Co2FeNi [P4/mmm] by SevenNet-l3i5 (machine-learned potential) → ΔHf 0.01 eV per atom
Ti6VSiC4 [P-6m2] by DFT-r2SCAN → ΔHf -0.81 eV per atom
SnBeSe2 [R-3m] by MACE-MPA-0 (machine-learned potential) → ΔHf -0.27 eV per atom
ordered Sn1.5Ge1.5N4 [R3] by DFT-PBEsol → ΔHf 0.11 eV per atom
TiTaCN [Cm] by PET-MAD-S 1.6 (machine-learned potential) → ΔHf -1.27 eV per atom
Cd5Pd5Sr2 [P-6m2] by PET-OMAD-S (machine-learned potential) → ΔHf -0.42 eV per atom
MoCr2Si6 [C222] by DFT-PBE → ΔHf -0.37 eV per atom
phosphorus trioxide [Fd-3m] by rev-vdW-DF2 → ΔHf -1.64 eV per atom [expt.: P4O6 (P21/m): formation enthalpy -1640.1 kJ/mol (298 K)]
NbW3S2Se6 [Cm] by DFT-PBE (remark: doubtful: it includes the strain energy of another functional's geometry) → ΔHf -0.67 eV per atom
ordered Ba0.5Ca0.5ZrO3 [P4/mmm] by DFT-PBE → ΔHf -3.19 eV per atom
H6MgZr [R-3m] by DFT-PBE (remark: doubtful: it includes the strain energy of another functional's geometry) → ΔHf -0.23 eV per atom
Mg2Se3Sn [P-3m1] by SevenNet-0 (machine-learned potential) → ΔHf -0.92 eV per atom
GeNiPtSi [Pm] by PET-OMat-S (machine-learned potential) → ΔHf -0.47 eV per atom
F2N2SnV [Pm] by DFT-r2SCAN (remark: doubtful: it includes the strain energy of another functional's geometry) → ΔHf -1.38 eV per atom
Si3P4 [P63/m] by vdW-DF-cx (remark: doubtful: it includes the strain energy of another functional's geometry) → ΔHf 0.13 eV per atom
ordered AlP0.5As0.5 [R3m] by DFT-PBEsol → ΔHf -0.50 eV per atom